First-principles data

crystal & symmetry & case & method & shear modulus [GPa] & Young's modulus [GPa] \\
\hline
HfRh & Cmcm, No. 63 & - & DFT-PBE & 33.6 & 94 \\
CoAlO$_{3}$ & R3c, No. 161 & - & DFT-r2SCAN & 166 & 411 \\
Y$_{4}$Zn$_{3}$Sn$_{4}$ & R3m, No. 160 & ISPIN = 1 & DFT-r2SCAN & 44 & 109 \\
Re$_{4}$Os$_{5}$Pd & Amm2, No. 38 & - & DFT-r2SCAN & 223 & 562 \\
BaSrGa$_{4}$H$_{4}$ & P-3m1, No. 164 & - & DFT-r2SCAN & 43.5 & 100 \\
Ca$_{2}$Pt$_{2}$Si & C2/c, No. 15 & - & DFT-r2SCAN & 41 & 106 \\
La$_{7}$As$_{2}$Se$_{6}$ & Fm-3m, No. 225 & - & DFT-r2SCAN & 34 & 87 \\
Cs$_{3}$Sb$_{2}$Br$_{9}$ & P-3m1, No. 164 & - & r2SCAN+rVV10 & 8.5 & 22 \\
MgPdF$_{6}$ & P2$_{1}$/c, No. 14 & - & r2SCAN+rVV10 & 22 & 53 \\
Th$_{2}$CN & I4$_{1}$/amd, No. 141 & - & DFT-r2SCAN & 89 & 228 \\
SrPt$_{5}$Te & P4/mmm, No. 123 & - & DFT-r2SCAN & 47 & 126 \\
EuZnPF & P4/nmm & - & DFT-r2SCAN & 39.1 & 98 \\
VMnFeSi & F-43m, No. 216 & - & DFT-r2SCAN & 174 & 431 \\
cubic spinel Zn$_{2}$GeO$_{4}$ & Fd-3m, No. 227 & - & DFT-PBE & 63 & 167 \\
Li$_{2}$SnTeO$_{6}$ & Pnn2, No. 34 & - & DFT-r2SCAN & 64 & 162 \\
Th$_{2}$ScH$_{6}$ & P-3m1, No. 164 & - & r2SCAN+rVV10 & 34 & 91 \\
NaAg$_{2}$SrTe$_{4}$ & P4mm, No. 99 & ISPIN = 1 & r2SCAN+rVV10 & 15 & 41 \\
NiCuZn$_{2}$ & P4/mmm, No. 123 & - & DFT-r2SCAN & 44.1 & 120 \\
Rb2TlSb & Fm-3m & - & r2SCAN+rVV10 & 8 & 22 \\
ErIr2Si & Pnma & - & DFT-PBE & 68.9 & 184 \\
stannite CoCu$_2$S$_4$Si & - & - & DFT-PBE & 36 & 94 \\
Li3Lu3As4 & R-3m & - & DFT-r2SCAN & 58.7 & 138 \\
K$_{2}$PtP$_{2}$ & Cmcm, No. 63 & - & DFT-r2SCAN & 12 & 32 \\
Ti$_{3}$Ta$_{2}$Ni$_{2}$B$_{11}$ & Imm2, No. 44 & - & DFT-r2SCAN & 162 & 404 \\